Calculated properties

Crystal, Symmetry, Case, Functional, Remark, Result
ordered WSe0.5S1.5, Pm, "F incorporated on the S sublattice, 1b site (-0.0, 0.5, 0.75)", r2SCAN+rVV10 with HSE06 band edges, -, unpaired electrons (charge +1) 0.00; unpaired electrons (charge 0) 1; unpaired electrons (charge -1) 0.00
1T-hafnium(IV) selenide, P-3m1, Hf interstitial, r2SCAN+rVV10 with HSE06 band edges, further charges may be stable, unpaired electrons (charge +4) 0.00; unpaired electrons (charge +3) 1; unpaired electrons (charge +2) 0.00
La3MgAlS7, P6_3, "N incorporated on the S sublattice, 2b site (1/3, 2/3, 0.78)", r2SCAN with HSE06 band edges, further charges may be stable, unpaired electrons (charge 0) 1; unpaired electrons (charge -1) 0.00
Al2CS, P-4m2, Mg incorporated on the Al sublattice, r2SCAN with HSE06 band edges, -, unpaired electrons (charge 0) 1; unpaired electrons (charge -1) 0.00
NaI3O8, P-4, O interstitial, r2SCAN with HSE06 band edges, further charges may be stable, unpaired electrons (charge +2) 2; unpaired electrons (charge +1) 1; unpaired electrons (charge -2) 0.00
MgZnSe2, Cm, interstitial Se, r2SCAN+rVV10 with HSE06 band edges, -, unpaired electrons (charge +2) 0.00; unpaired electrons (charge +1) 1; unpaired electrons (charge 0) 0.00; unpaired electrons (charge -2) 0.00
BaAl2O(BO3)2, R32, K incorporated on the Ba sublattice, r2SCAN with HSE06 band edges, further charges may be stable, unpaired electrons (charge 0) 1; unpaired electrons (charge -1) 0.00
BaP4Te2, Pnma, "N on P's site, site 8d at 0.07 0.01 0.46", r2SCAN+rVV10 with HSE06 band edges, further charges may be stable, unpaired electrons (charge +1) 1; unpaired electrons (charge 0) 0.00; unpaired electrons (charge -2) 0.00
Zn2WO4, C2/c, "F incorporated on the O sublattice, crystallographic site 8f, atomic coordinates (0.15, 0.29, 0.68)", r2SCAN with HSE06 band edges, further charges may be stable, unpaired electrons (charge +1) 0.00; unpaired electrons (charge 0) 1; unpaired electrons (charge -1) 0.00
BiSnSbO6, P-31c, Sn vacancy, r2SCAN with HSE06 band edges, further charges may be stable, unpaired electrons (charge +1) 1; unpaired electrons (charge -1) 1; unpaired electrons (charge -2) 0.00; unpaired electrons (charge -3) 1; unpaired electrons (charge -4) 0.00
Mg2ZnP2, P3m1, "P vacancy, site 1a at 0 0 0.61", r2SCAN with HSE06 band edges, further charges may be stable, unpaired electrons (charge +3) 0.00; unpaired electrons (charge +2) 1; unpaired electrons (charge +1) 0.00; unpaired electrons (charge 0) 1; unpaired electrons (charge -1) 0.00
Li4InAsO6, C2, In on the As site, r2SCAN with HSE06 band edges, -, unpaired electrons (charge +2) 0.00; unpaired electrons (charge -1) 1; unpaired electrons (charge -2) 0.00
calcium pyroantimonate (Ca2Sb2O7), Imma, "W incorporated on the Sb sublattice, 4b site (0, 0, 0.5)", r2SCAN with HSE06 band edges, further charges may be stable, unpaired electrons (charge +1) 0.00; unpaired electrons (charge 0) 1
ZrO2, Pca21, Pt on Zr's site, r2SCAN with HSE06 band edges, -, unpaired electrons (charge +2) 2; unpaired electrons (charge +1) 1; unpaired electrons (charge 0) 0.00; unpaired electrons (charge -1) 1; unpaired electrons (charge -2) 0.00; unpaired electrons (charge -4) 0.00
Mg2Al2Se5, P-3m1, "F incorporated on the Se sublattice, 2d (1/3, 2/3, z) with z = 0.81", r2SCAN+rVV10 with HSE06 band edges, -, unpaired electrons (charge +1) 0.00; unpaired electrons (charge 0) 1; unpaired electrons (charge -1) 0.00
Ca5Sn2As6, Pbam, Sb incorporated on the Sn sublattice, r2SCAN+rVV10 with HSE06 band edges, -, unpaired electrons (charge +1) 0.00; unpaired electrons (charge 0) 1; unpaired electrons (charge -1) 0.00
TlRe3Se4Cl2, P-1, "missing Cl atom, 2i position, fractional coordinates 0.08, 0.92, 0.24", r2SCAN+rVV10 with HSE06 band edges, -, unpaired electrons (charge +1) 0.00; unpaired electrons (charge 0) 1
anti-bixbyite trimagnesium dinitride, -, "C incorporated on the N sublattice, Wyckoff position 8a (0, 0, 0)", r2SCAN with HSE06 band edges, -, unpaired electrons (charge +2) 3; unpaired electrons (charge +1) 2; unpaired electrons (charge 0) 1; unpaired electrons (charge -1) 0.00
barium fluorogermanate (BaGeF6), R-3m, Cr incorporated on the Ge sublattice, r2SCAN with HSE06 band edges, "Its formation energy is below zero at every Fermi level, so either the crystal takes up this defect in bulk, or a competing phase that would limit it isn't listed", unpaired electrons (charge +1) 1; unpaired electrons (charge 0) 2; unpaired electrons (charge -1) 3; unpaired electrons (charge -3) 3; unpaired electrons (charge -4) 2
O1-nickel(IV) oxide, P-3m1, Cu interstitial, r2SCAN+rVV10 with HSE06 band edges, further charges may be stable, unpaired electrons (charge +2) 1; unpaired electrons (charge +1) 0.00; unpaired electrons (charge 0) 1
Cs2LiAl3F12, R-3m, Mg incorporated on the Li sublattice, r2SCAN with HSE06 band edges, -, unpaired electrons (charge +1) 0.00; unpaired electrons (charge 0) 1; unpaired electrons (charge -1) 0.00
NaTa3O8, Ibam, "W incorporated on the Ta sublattice, crystallographic position 8j, x/a = 0.24, y/b = 0.26, z/c = 0", r2SCAN with HSE06 band edges, -, unpaired electrons (charge +1) 0.00; unpaired electrons (charge 0) 1; unpaired electrons (charge -1) 0.00
barium hexachloroplatinate(IV) (BaPtCl6), C2/c, Fe incorporated on the Pt sublattice, r2SCAN+rVV10 with HSE06 band edges, -, unpaired electrons (charge +1) 3; unpaired electrons (charge -1) 5
Rb2AgNbS4, Fddd, Fe incorporated on the Nb sublattice, r2SCAN+rVV10 with HSE06 band edges, -, unpaired electrons (charge +1) 2; unpaired electrons (charge 0) 3; unpaired electrons (charge -1) 4; unpaired electrons (charge -2) 5